First-principles data

| Formula | Space group | System | Functional | Remark | Result |
|---|---|---|---|---|---|
| TiTaAl4 | I-4m2, no. 119 | neutral tantalum monovacancy, pure-element reservoirs, 24-atom supercell | DFT-HSE06 | doubtful: it includes the strain energy of another functional's geometry | E_form 1.01 eV |
| Sc4AgCu | P4/mmm, no. 123 | cadmium-on-copper substitution, 1/4 substitution | DFT-HSE06 | - | ΔE_sub 0.04 eV |